Calculated properties

[GGA-PBEsol] ScGaN2 (space group R-3m): direction-averaged hole mass mh (harmonic mean) = 0.638 m_e, VRH shear modulus G = 103.9 GPa, Young's modulus (Voigt–Reuss–Hill average) = 269.2 GPa, elastic constant C11 = 426.8 GPa, elastic constant C12 = 138.2 GPa